RuCoAl intermetallic in Cmcm by r2SCAN (remark: without LO-TO splitting) -> highest optical phonon frequency at Γ 418 cm⁻¹
hafnium zirconium boride HfZrB2 in Amm2 by LDA -> average DOS within approximately ±0.2 eV of the Fermi level 0.681 states/eV per atom, Fermi velocity averaged over the Fermi surface 3.746 10⁵ m/s
Cs3AuCl2 in I4/mmm by PBEsol (remark: without LO-TO splitting) -> highest optical phonon frequency at Γ 113 cm⁻¹
gallium aluminum phosphide Ga2AlP3 in I-4m2 by r2SCAN -> average volume per atom 20 Å³/atom